Calculated properties

Within TASK, nitrogen vacancy near the Si3N4/GaN(1-100) interface (1.3 Å from interface 2 in a-Si3N4, coordinated by 3 Si) (remark: one site in one model; the defect moves or rebonds away from this site; not converged with the cell's size; the same calculation in HSE06 missed its lab check) is found to have a transition level above valence band of GaN (+3/+1) of 1.56 eV.
S substituting for N near the SiO2/GaN interfaces on both polar faces (3.9 Å inside GaN from interface 1, SiO2/GaN on the (0001) Ga face) was studied in HISS (remark: one site in one model; the same calculation in HSE06 missed its lab check), where its transition level above valence band of GaN (+1/-1) equals 3.91 eV.
Within HSE06, C on Ga's site with added H near the interface of Al2O3 on GaN(0001) (3.3 Å into the GaN from interface 1, the Ga face, (0001), of GaN against Al2O3) (remark: one site in one model; a metastable level; the passivant doesn't stay bonded at the defect; includes a wider rearrangement of the stack; this method missed its lab check) is found to have a transition level above valence band of GaN (+3/+2) of 0.00 eV.